Calculated properties

orthorhombic YMg4Ag2 (Cmmm); r2SCAN meta-GGA; d_NN(Ag–Ag) 2.66 Å; minimum Mg–Ag interatomic distance 2.75 Å; minimum Y–Ag interatomic distance 3.29 Å
monoclinic Li5RuO6 (C2/m); r2SCAN meta-GGA; minimum Ru–O interatomic distance 1.87 Å; minimum Li–O interatomic distance 2.02 Å
orthorhombic NbVPt2 (Cmmm); r2SCAN meta-GGA; d_NN(Nb–Nb) 2.76 Å; d_NN(Pt–Pt) 2.76 Å; d_NN(V–V) 2.76 Å
Fr2KInBi2 (Ibam); r2SCAN+rVV10; minimum In–Bi interatomic distance 3.01 Å; minimum K–Bi interatomic distance 3.53 Å; minimum Fr–Bi interatomic distance 3.90 Å
tetragonal La2Cu2AsO2S (P4mm); r2SCAN meta-GGA; minimum La–O interatomic distance 2.36 Å; minimum Cu–As interatomic distance 2.43 Å; minimum Cu–S interatomic distance 2.45 Å
monoclinic NaAlGeSe3 (P21/m); r2SCAN+rVV10; minimum Ge–Se interatomic distance 2.50 Å; minimum Al–Se interatomic distance 2.56 Å; minimum Na–Se interatomic distance 2.90 Å
hexagonal Rb2Se2 (P-62m); r2SCAN+rVV10; d_NN(Se–Se) 2.40 Å; minimum Rb–Se interatomic distance 3.41 Å
monoclinic YbBr3 (C2/m); r2SCAN+rVV10; minimum Yb–Br interatomic distance 2.76 Å
orthorhombic TiIr6Zn5 (Cmmm); r2SCAN meta-GGA; minimum Ir–Zn interatomic distance 2.59 Å; minimum Ti–Ir interatomic distance 2.62 Å
monoclinic Li4Cr3Ti3Sn2O16 (Cm); r2SCAN+U; minimum Li–O interatomic distance 1.78 Å; minimum Ti–O interatomic distance 1.93 Å; minimum Cr–O interatomic distance 1.95 Å; minimum Sn–O interatomic distance 2.03 Å
cubic Na6SnI8 (Fm-3m); r2SCAN+rVV10; minimum Na–I interatomic distance 3.19 Å; minimum Sn–I interatomic distance 3.19 Å
monoclinic Ba8RhAu2In (P2/m); r2SCAN meta-GGA; minimum Ba–Rh interatomic distance 3.03 Å; minimum Ba–Au interatomic distance 3.29 Å; minimum Ba–In interatomic distance 3.43 Å
hexagonal Hf3Zr3MnBi2 (P-62m); r2SCAN meta-GGA; minimum Zr–Mn interatomic distance 2.66 Å; minimum Hf–Mn interatomic distance 3.04 Å; minimum Zr–Bi interatomic distance 3.05 Å
hexagonal La6CuAs2 (P-62m); r2SCAN+rVV10; minimum La–Cu interatomic distance 2.94 Å; minimum La–As interatomic distance 3.18 Å
tetragonal FeIn2Te4 (I-42m); r2SCAN+rVV10; minimum Fe–Te interatomic distance 2.63 Å; minimum In–Te interatomic distance 2.81 Å
monoclinic CrSb(SeO3)4 (P21/c); r2SCAN+U; minimum Se–O interatomic distance 1.66 Å; minimum Sb–O interatomic distance 1.96 Å; minimum Cr–O interatomic distance 1.97 Å
orthorhombic Cs2Cu2ZrSe4 (C222); r2SCAN+rVV10; minimum Cu–Se interatomic distance 2.50 Å; minimum Zr–Se interatomic distance 2.53 Å; minimum Cs–Se interatomic distance 3.66 Å
cubic Hf6Cu7Zn16 (Fm-3m); r2SCAN meta-GGA; minimum Cu–Zn interatomic distance 2.43 Å; minimum Hf–Zn interatomic distance 2.84 Å
trigonal HoErO2(CN2) (P3m1); r2SCAN meta-GGA; minimum C–N interatomic distance 1.23 Å; minimum Er–O interatomic distance 2.20 Å; minimum Ho–O interatomic distance 2.20 Å
Gd2Ti2O5Te2 (I4/mmm); r2SCAN+rVV10; minimum Ti–O interatomic distance 1.79 Å; minimum Gd–O interatomic distance 2.42 Å; minimum Gd–Te interatomic distance 3.11 Å
Cs3Cd2Cl4F3 (Imm2); r2SCAN+rVV10; minimum Cd–F interatomic distance 2.24 Å; minimum Cd–Cl interatomic distance 2.60 Å; minimum Cs–F interatomic distance 3.20 Å; minimum Cs–Cl interatomic distance 3.31 Å
FrCl (Fm-3m); r2SCAN+rVV10; minimum Fr–Cl interatomic distance 3.53 Å
monoclinic ordered CaHf0.5Ti0.5N2 (P2/m); r2SCAN meta-GGA; minimum Ti–N interatomic distance 2.15 Å; minimum Hf–N interatomic distance 2.20 Å; minimum Ca–N interatomic distance 2.42 Å
cubic YMgRhAg (F-43m); r2SCAN meta-GGA; minimum Mg–Rh interatomic distance 2.92 Å; minimum Y–Ag interatomic distance 2.92 Å; minimum Y–Rh interatomic distance 2.92 Å